A C atom (in a molecule with no bond to the surface; bonded to 3 H and Hf; one of 2 alike) of intact adsorbed HfCp2Me2 on amorphous Al2O3 surface with OH at an areal density of 7.2 nm⁻² (adsorption density 0.90 nm⁻²) was studied in PBEsol ΔSCF on r2SCAN+rVV10 geometries (remark: not checked against measurements; one small patch, and a learned potential made the glass; the surface is metastable, as it has a lower form), where its core-level C 1s binding-energy shift (relative to C bonded to 3 H and Hf in gaseous HfCp2Me2) equals -0.67 eV.